First-principles data

Mo2Se3Te (P-3m1), P-3m1 order with 6% unlike pairs / PBE+D3(BJ) / configurational energy relative to the ordered P3m1 structure containing 6% unlike pairs 1.546 meV atom⁻¹
Se3 Te1 W2 (P-3m1, trigonal), P-3m1 chemical order, 6% hetero-pairs / rev-vdW-DF2 (remark: doubtful: it includes the strain energy of another functional's geometry) / configurational energy relative to the ordered P3m1 structure containing 6% unlike pairs 1.766 meV atom⁻¹